First-principles data

AmLa2O5 (C2/c) by r²SCAN shifted to the HSE06 gap -> calculated absorption edge offset above E_g 0.27 eV, direct absorption onset at α = 10 μm⁻¹ 5.07 eV, optical absorption coefficient for vertical transitions at a wavelength of 589 nm 0.00 per μm, photovoltaic efficiency limit of a 0.5 μm film from direct optical transitions 6.1 %
Ca2CuNiSn4 (Amm2) by r2SCAN -> density of states at the Fermi energy 0.35 per eV per atom
Br3Cl4Mn2Tl3 (Immm) by r²SCAN+U+rVV10 -> m_e* along a 0.32 m₀, electron effective mass along b 0.49 m₀
ScZn2Ga (Cmcm) by r2SCAN -> density of states at the Fermi energy 0.45 per eV per atom
AgCa6In (I4/mmm) by r2SCAN -> perceptual lightness L* 86, CIELAB a* (+ red, − green) -2, CIELAB b* (+ yellow, − blue) 23, chroma in the CIE L*a*b* colour space 23
Ge10Li8Pr7 (Cmmm) by r2SCAN -> reflectivity at 450 nm 46 %, reflectivity at 550 nm 47 %, reflectivity at 633 nm 47 %, reflectivity at 650 nm 47 %
O4Pt2Rb3 (Cmcm) by r2SCAN -> minimum platinum–oxygen bond distance d_min 2.00 Å, minimum rubidium–oxygen bond distance d_min 2.79 Å
HfZr3O (Pm-3m) by r2SCAN -> density of states at the Fermi energy 0.68 per eV per atom
C10H22Cl2CuN2 (C2) by r²SCAN+rVV10 -> electric field gradient V_zz at N -6.15 ×10²¹ V/m², N-site field-gradient asymmetry parameter 0.05, size of the N NMR quadrupolar coupling C_Q 3.04 MHz, highest-frequency N NQR line 2.32 MHz, electric field gradient V_zz at Cu -3.04 ×10²¹ V/m², Cu-site field-gradient asymmetry parameter 0.22
CaNiY (Cmcm) by r2SCAN -> yttrium 4d occupation number per atom 2.2, DOS-weighted average of E − E_F over occupied Y 4d states -1.83 eV, nickel 3d occupation number per atom 8.9, DOS-weighted average of E − E_F over occupied Ni 3d states -1.90 eV
PdRuTi2 (P4/mmm) by r2SCAN -> reflectivity at 450 nm 51 %, reflectivity at 550 nm 50 %, reflectivity at 633 nm 46 %, reflectivity at 650 nm 46 %
Cu(IO3)2·2H2O (P21/c) by HSE06 -> calculated energy band gap 4.04 eV
C10H15N3O2 (P2/c) by r²SCAN+rVV10 -> V/N 8.3 Å³/atom
F8Li2Mn3 (P-1) by r²SCAN+U -> electron effective mass m_n* (density of states) 0.36 m₀, N_C (300 K) 5.5e+18 cm^-3, CB1–CB2 separation within the CBM spin channel 1.78 eV, separation between E_c↑ and E_c↓ 0.37 eV, hole eff. mass 17 m₀, m_dh* 8.8 m₀
Sb2Sc (Pnma) by r2SCAN -> interband part of Im ε(ω) at a photon energy of 0.5 eV 56, interband part of Im ε(ω) at a photon energy of 0.75 eV 30, interband part of Im ε(ω) at a photon energy of 1 eV 24, interband part of Im ε(ω) at a photon energy of 1.25 eV 25, interband part of Im ε(ω) at a photon energy of 1.5 eV 23, interband part of Im ε(ω) at a photon energy of 2 eV 27
Ag2AlAuY4 (R-3m) by r2SCAN -> perceptual lightness L* 72, CIELAB a* (+ red, − green) 0.00, CIELAB b* (+ yellow, − blue) 4, chroma in the CIE L*a*b* colour space 4
Ag4Si4Y3 (Immm) by r2SCAN -> perceptual lightness L* 74, CIELAB a* (+ red, − green) 1, CIELAB b* (+ yellow, − blue) -1, chroma in the CIE L*a*b* colour space 1
Ag2AlLi (Fm-3m) by r2SCAN -> reflectivity at 450 nm 30 %, reflectivity at 550 nm 77 %, reflectivity at 633 nm 92 %, reflectivity at 650 nm 93 %
CoNiTh2 (P2_1/m) by r2SCAN -> width of the photon-energy range with hyperbolic dispersion 0.00 eV, interband ε_2 averaged over 800–2500 nm 37
S2Zr (P2_1/m) by r2SCAN -> formation energy -1.77 eV/atom; vs experiment: S2Zr (α, P-3m1): formation enthalpy = -577.39 kJ/mol (298 K)
Al2HfZr2 (P4/mbm) by r2SCAN -> Al–Al nearest-neighbor distance 2.61 Å, minimum zirconium–aluminum bond distance d_min 2.79 Å, minimum hafnium–aluminum bond distance d_min 3.03 Å
La6Mg23 (Fm-3m) by r2SCAN -> perceptual lightness L* 86, CIELAB a* (+ red, − green) 1, CIELAB b* (+ yellow, − blue) 5, chroma in the CIE L*a*b* colour space 5
C13H14F2N6O2 (P-1) by r²SCAN+rVV10 -> effective electron mass at 7° to the [110] direction 2.7 m₀, effective electron mass at 33° to the [1−10] direction 3.8 m₀, electron mass 7° off the ab-plane normal 11 m₀
C13H12Cl2O6Zn (P-1) by r²SCAN+rVV10 -> calculated E_g^dir 2.63 eV